Simulation summary

crystal	space group	case	functional	remark	net spin magnetisation per cell [Bohr magnetons]	largest atomic spin magnetic moment [Bohr magnetons]
BaSnF4 (barium tetrafluorostannate)	#129	Bi-on-Sn substitution, substitution level 1/4	vdW-DF	doubtful	0.333	0.175
In3GaSe3S	#156	Sb-on-Se substitution (site 2 of 3), substitution level 1/12	PBE+D3(BJ)	doubtful	0.222	0.043
Al8As7Bi	#25	neutral Al monovacancy (site 3 of 6), simulation box of 32 atoms	PBEsol	doubtful	0.178	0.018
ordered PbSe0.5Te0.5	#2	neutral Pb antisite on the Se site, simulation box of 32 atoms	AM05	-	0.005	0.000